First-principles data

* a-InGaZnO4, O atom (bonded to 1 In, 2 Ga and 1 Zn; to 1 In and 2 Ga without the defect; 3.91 Å from the defect) at an O vacancy holding one H (charge +1; as H on metal; the missing O was bonded to 1 Ga and 2 Zn; nearest metals Ga at 1.7 Å, Zn at 2.2 Å, Zn at 2.3 Å, Ga at 3.2 Å and Ga at 3.4 Å): DFT-r2SCAN (remark: such values missed their lab check; a learned potential made the glass) quadrupole coupling C_Q of ¹⁷O -3.22 MHz, field-gradient asymmetry η 0.25